First-principles data

compound  space group  case  theory  local magnetic moment on Al [Bohr magnetons]  relaxation volume [Å^3]  closest Al-Zr contact [Å]
Zr  P6₃/mmc  substitutional aluminum  r²SCAN  0.0  -9.4  3.11